First-principles data

IrRhCoCu (P3m1, #156), up-up-down-down antiferromagnetic order
functional: DFT (LDA)
net magnetic moment μ: 0.0 μ_B/atom

VPtSe4 (C2/m, #12)
functional: rev-vdW-DF2
net magnetic moment μ: 0.2 μ_B/atom

MnBBiO (Pmc2_1, #26)
functional: DFT-r2SCAN
net magnetic moment μ: 0.0 μ_B/atom

PdNi2 (C2/m, #12)
functional: PBEsol+SOC
net magnetic moment μ: 0.6 μ_B/atom

VFe2 (I4/mmm, #139)
functional: TPSS
remark: doubtful
net magnetic moment μ: 1.1 μ_B/atom

VPtSe2Te2 (P-6m2, #187)
functional: DFT (LDA)
net magnetic moment μ: 0.0 μ_B/atom

PdCo2Pt5Ni2 (P2/m), -1% uniaxial strain along [100]
functional: vdW-DF2
net magnetic moment μ: 0.7 μ_B/atom

L21 MnCo2Sn, +2% strain applied along the [110] axis
functional: DFT-PBEsol
net magnetic moment μ: 1.3 μ_B/atom
experiment: unstrained MnCo2Sn (Fm-3m): saturation moment per atom = 1.27 μB

FeGaI6 (Cm, #8)
functional: mTASK
net magnetic moment μ: 0.6 μ_B/atom

TiNiCo2 (P4/mmm, #123)
functional: PBEsol+SOC
net magnetic moment μ: 0.4 μ_B/atom

Sr2Ag2MnO2Se2 (I4/mmm, #139)
functional: DFT-HSE06
net magnetic moment μ: 0.5 μ_B/atom

Cs2CrClBr5 (I4mm, #107), +1.2% (001) biaxial strain
functional: rev-vdW-DF2+U
net magnetic moment μ: 0.3 μ_B/atom

GdI3, sheet
functional: DFT-PBEsol
net magnetic moment μ: 1.8 μ_B/atom

V5MnFe4 (P4/mmm, #123)
functional: DFT-r2SCAN
remark: doubtful
net magnetic moment μ: 0.3 μ_B/atom

FeZr2Ga2 (P4/mbm), on the lattice of FeTi2Ga2
functional: optB88-vdW
net magnetic moment μ: 0.1 μ_B/atom

IrNi12Ga3 (P4/mmm)
functional: MS-PBEl
net magnetic moment μ: 0.3 μ_B/atom